K2SrCd2Te4 [C2/m], -2.4% biaxial strain parallel to (010) by PET-OMat-S (machine-learned potential) → strain-induced change in total energy 4.745 meV per atom, average in-plane stress (tensile positive) -0.866 GPa
AgGaP2Se6 [P-31c], (0001)-plane biaxial strain: +1%, cell clamped out of plane by CHGNet 0.3.0+D3(BJ) (machine-learned potential) → strain-induced change in total energy 1.182 meV per atom, average in-plane stress (tensile positive) 0.663 GPa